At the r2SCAN (on a learned potential's structures, which DFT didn't relax again where its forces were small, with any size correction from that potential's own relaxations) level, TiNa4O4 (space group P-1, #2) (ion: Na, by: vacancy, directions: 1) shows a migration barrier for Na by vacancies along the easiest path of 0.56 eV.